BaMgGe (P213), (110) surface, 15.3 Å film
functional: vdW-DF-C09
ionization potential: 1.9 eV

Cd5S4Se (I-4), (1 0 0) surface plane, 18.6 Å film
functional: DFT-PBEsol
ionization potential: 5.8 eV

Pb3Se2Te (P-3m1), (11-20) surface plane, 8.8 Å film
functional: r²SCAN+rVV10
ionization potential: 4.9 eV

CsAlTe2 (C2/c), (001) surface, 11.9 Å film
functional: MS0
ionization potential: 5.1 eV

AuAsTe (Cm), (0 1 0) surface plane, 6.0 Å film
functional: HSE03+SOC
ionization potential: 5.0 eV

Cs2NiH4 (I4/mmm), (1 0 0) surface plane, 9.1 Å film
functional: MS0
ionization potential: 2.9 eV

BaYNO (Pca21), (100) surface, 10.7 Å film
functional: HISS
ionization potential: 3.3 eV

In4AlP2Sb3 (C2), (1 0 0) surface plane, 19.5 Å film
functional: PBEsol+D3
ionization potential: 4.2 eV

antifluorite Mg2C, (1 1 1) surface plane, 15.7 Å film
functional: DFT-PBEsol
ionization potential: 3.0 eV

SrO, film with its surfaces parallel to the (10-11) planes, about 15 Å thick, with Se for the outermost O
functional: HSE12
ionization potential: 7.1 eV

Sn2PtSe6 (P-31m), isolated sheet, 2 layers
functional: vdW-DF2
ionization potential: 6.2 eV

SnHgSe2 (R3m), sheet, 2 layers
functional: r²SCAN+D3(BJ)
remark: doubtful
ionization potential: 4.3 eV

GaAl3As3Sb (P3m1), (11-20) surface plane, 10.2 Å film
functional: MS-PBEl
ionization potential: 5.1 eV

Ga3Al2P5 (Imm2), (1 0 0) surface plane, 7.7 Å film
functional: PBEsol+D3(BJ)
ionization potential: 5.5 eV

Ga2SeS (Imm2), isolated sheet, 1 layer
functional: DFT (r2SCAN)
ionization potential: 6.2 eV

NaIrS2 (P-3m1), (10-10) surface, 12.6 Å film
functional: hybrid DFT (HSE06)
ionization potential: 5.2 eV